Crystal	Space group	Case	Functional	Calculated lowest direct bandgap [eV]
MgCdZnO3	P-3m1	-1% biaxial strain in the (11-20) plane	HSE06	2.629
Li3PS4	I-42m	+1.5% biaxial strain in the (110) plane	GW (G0W0 from PBEsol)	4.539
TiSnS4	-	2D form, +4.8% equibiaxial in-plane strain	PBE	0.583
In5AlP6	Pm, #6	+2% (001) biaxial strain	mBJ	1.467